DFT results

Q: What does r²SCAN give for CeZnGe (space group P63/mmc)?
A: The theoretical electronic band gap is 0.0 eV.

Task: estimate the HSE06 result for AgGeBO₄ (space group I-4).
Answer: theoretical electronic band gap 3.6 eV

Task: estimate the r²SCAN+U+rVV10 result for CoSb₂F₁₂ (space group P-1).
Answer: theoretical electronic band gap 3.7 eV

Task: estimate the HSE06 result for Rb₃LiCr₂O₈ (space group P-3m1).
Answer: theoretical electronic band gap 4.5 eV

Task: estimate the HSE06 result for Zn2(PO4)(OH) (space group P-1).
Answer: theoretical electronic band gap 5.4 eV

Q: What does HSE06 give for AmSiF₇ (space group P2₁)?
A: The theoretical electronic band gap is 3.7 eV.

Q: What does r²SCAN give for Ba₂CaPt₂ (space group Immm)?
A: The theoretical electronic band gap is 0.0 eV.

Q: What does r²SCAN give for TiCo₂Ni (space group P4/mmm)?
A: The theoretical electronic band gap is 0.0 eV.

Q: What does r²SCAN+rVV10 give for C13H14N2O3S (space group P-1)?
A: The theoretical electronic band gap is 2.6 eV.

Task: estimate the r²SCAN result for Mg₈Ir₂Bi₃ (space group Cmmm).
Answer: theoretical electronic band gap 0.0 eV

Q: What does HSE06 give for CoGaCrO₄ (space group P4₁22)?
A: The theoretical electronic band gap is 4.1 eV.

Task: estimate the HSE06 result for Na3MnRh3O8 (space group R-3m).
Answer: theoretical electronic band gap 2.5 eV